Simulation summary

According to r²SCAN, orthorhombic Ni3GeS4 (Fmm2, no. 42) has a cell volume per atom of 16.6 Å^3/atom.
At the MACE-MPA-0 (machine-learned potential) level, orthorhombic Zr3NiO (Cmcm, no. 63) (ε_biax = +1.5% in the (010) plane) shows a cell volume per atom of 16.8 Å^3/atom.
According to WC, tetragonal KAuSe (P4/nmm, no. 129) has a theoretical band gap E_g of 0.00 eV.
At the DD-r2SCANH level, rhombohedral barium hexafluoronickelate(IV) (R-3m, no. 166) shows a theoretical band gap E_g of 5.86 eV.
At the SevenNet-l3i5 (machine-learned potential) level, La2YAg3O6 (C2/m) shows an E_f of -2.23 eV/atom.
According to r2SCAN+D3(BJ), trigonal Mo2SSe3 (P3m1, no. 156) has a B_0 of 54 GPa.
According to HSE06, monoclinic Ag2In2Te3Se (Pc, no. 7) has an a of 7.386 Å, a lattice parameter b of 7.811 Å, a length of lattice vector c of 11.64 Å, a ρ of 5.764 g cm⁻³, an average nearest-neighbor distance of 2.703 Å and a β angle of the conventional unit cell of 128.9 degrees.
According to r²SCAN, orthorhombic Y3GaO6 (Cmc21, no. 36) (+2% (001) biaxial strain, out-of-plane dimension fixed) has a CBM effective mass of 0.46 m₀.
According to MACE-MPA-0 (machine-learned potential), CrV2S6 (C2/m) (remark: doubtful: it includes the strain energy of another functional's geometry) has an E_f of -0.72 eV/atom.
According to r²SCAN, Pd2Pt7AuAg (Cm) (-0.5% biaxial strain in the (010) plane) has a cell volume per atom of 15.5 Å^3/atom.
According to HSE06, Nb3TaMo4 (P4/mmm) has an average DOS within approximately ±0.2 eV of the Fermi level of 0.557 states/eV per atom.
At the PBEsol level, Ti4TaGe5 (P4/mmm) shows a theoretical band gap E_g of 0.00 eV.
At the HSE06 level, orthorhombic Ti5Cd3 (Cmmm, no. 65) shows a theoretical band gap E_g of 0.00 eV.
According to mBJ, monoclinic Hg3SbI3 (Pm, no. 6) has a reciprocal of the direction-averaged inverse hole effective mass of 0.153 m₀.
According to PBEsol, tetragonal Co2PdFe4 (I4mm, no. 107) has a theoretical band gap E_g of 0.00 eV.
At the PET-OMat-S (machine-learned potential) level, tetragonal Mg2ScPd3 (P4/mmm, no. 123) shows a polycrystalline shear modulus in the Voigt-Reuss-Hill approximation of 26.06 GPa, an E_VRH of 71.66 GPa, an elastic tensor component C11 of 107.8 GPa, an elastic tensor component C12 of 91.16 GPa, an elastic tensor component C13 of 87.86 GPa and an elastic tensor component C33 of 108.0 GPa.